DFT results

According to r2SCAN+rVV10, the band of the Si-O stretch of OH bonded to Si (the lower in wavenumber of 2 such; one mode per cell) at the reacting site after the step O-H* + O-Hf(OH)3* → (O)2Hf(OH)2* + H2O (earlier: HfCl4 binds at O-H and loses Cl as HCl, then H2O replaces the grafted group's Cl with OH, releasing HCl (three times)) on amorphous SiO2 with 4.1 OH per nm² (1.5 nm² cell) (remark: one small patch, and a learned potential made the glass; the product may have lower forms) has a mean length of the stretching bonds of 1.595 Å, a Cartesian force constant between the bond's two atoms (along the bond) of 31.9 eV/Å² and a share of the named motion in the band of 78 %.